Calculated properties

Mg₂Pd₃In (No. 164) by r²SCAN => ρλ product along the least favorable axis 11.7 ×10⁻¹⁶ Ω m²
BaAu6Sn4 (P-6) by r²SCAN => ρλ product along the least favorable axis 38.1 ×10⁻¹⁶ Ω m²
CsSnI₄ (No. 63) by r2SCAN+rVV10 => ρλ product along the least favorable axis 592 ×10⁻¹⁶ Ω m²
Zr₄PtCu (No. 65) by r²SCAN => ρλ product along the least favorable axis 17.3 ×10⁻¹⁶ Ω m²